First-principles data

Crystal; Symmetry; System; Theory; Result
Ir2InP; Pmmn; (101) surface; DFT-r2SCAN; surface energy γ 1.2 J/m2
Y14N9S5; R-3m; -; DFT-r2SCAN; "shear modulus 94 GPa; E-modulus 230 GPa"
MgIn5Ga; Pbcm; -; DFT-r2SCAN; formation energy from the elements 0.0 eV per atom
trithorium tetraphosphide; I-43d; carriers: holes; PBEsol, with the gap widened to HSE06's; "high-frequency dielectric constant with the band gap corrected to the HSE06 value 20.6; static dielectric constant ε_0 with a scissor correction to the HSE06 gap 36.3"